Computed values

Formula & Functional & Energy relative to the starting structure [eV] \\
\hline
Si: the Si(001) surface with 1 Ge and 3 H added, structure 0dba20 & PBEsol & -0.32 \\